First-principles data

With PBEsol, we obtain for Ta2MoHg (No. 225) a lattice constant a of 6.543 Å, a density of 15.62 g/cm³ and a mean distance to the nearest neighbour of 2.833 Å. Calculations on W2MoO9 (No. 65) (+2% equibiaxial strain in (001), other strain components zero) with HSE06@PBE yield a theoretical smallest direct gap of 2.446 eV. Calculations on Pt5PdGe2Si (Amm2) with r2SCAN yield a lattice constant a of 3.624 Å, a lattice constant b of 11.43 Å, a lattice constant c of 6.559 Å, a density of 15.35 g/cm³, a mean distance to the nearest neighbour of 2.487 Å and a shortest distance from Si to its first shell of neighbours of 2.500 Å. Calculations on MgHfTi2 (No. 25) (at 8 GPa) with PET-OMAD-S (machine-learned potential) yield a volume of 17.3 Å³/atom. Calculations on MoCo2B4 (Immm) (-2% uniaxial strain along [001]) with LDA yield a density of states within about 0.2 eV of the Fermi level of 0.269 states/eV per atom, an energy relative to the unstrained cell of 5.899 meV/atom and a uniaxial stress, positive in tension of -12.21 GPa. With HSE06, we obtain for a free-standing 2D crystal of ordered Cd0.5Zn0.5Cl2 (+1% equibiaxial in-plane strain) an electron affinity of 3.44 eV. Calculations on half-Heusler LiMgP (under uniaxial strain of +1% in the [110] direction, other dimensions fixed) with r2SCAN yield a theoretical smallest direct gap of 3.059 eV. Calculations on Nb5CrSn5 (No. 71) with PBE yield a volume of 20.3 Å³/atom. Calculations on 6H-silicon carbide (No. 186) (P63mc before relaxation) with GFN1-xTB (tight binding) yield a theoretical band gap of 2.27 eV. In the lab, it shows a band gap of 3.0 eV (6H, 300 K). With PET-OMAD-S (machine-learned potential), we obtain for LiZn2 (No. 191) a formation energy of -0.17 eV/atom. With PBE, we obtain for VNbO4 (No. 65) a density of 5.158 g/cm³, a mean distance to the nearest neighbour of 2.000 Å, a lattice constant a of 6.624 Å, a lattice constant b of 6.730 Å, a lattice constant c of 3.002 Å and a mean distance from the V site to its 6 nearest neighbours of 2.001 Å. Calculations on Al3As2Sb (No. 156) (uniaxially strained by -0.75% along [0001]) with GW (G0W0 from PBE) yield a theoretical smallest direct gap of 1.348 eV.